{"formula": "NdCrOSeS", "sg": "C2/m", "case": "temperature: 300", "xc": "DFT-HSE06", "Γ_4ph/Γ_total of heat-carrying modes (300 K, BTE, HSE06) [%]": 5.0, "Λ_50 at 300 K (phonon BTE, HSE06) [nm]": 39.3, "κ_L enhancement of the isotopically pure crystal over natural abundance at 300 K in HSE06 [%]": 3.8}
{"formula": "MgFeF4", "sg": "#65", "case": "temperature: 300", "xc": "DFT-HSE06", "Γ_4ph/Γ_total of heat-carrying modes (300 K, BTE, HSE06) [%]": 11.1, "Λ_50 at 300 K (phonon BTE, HSE06) [nm]": 11.9}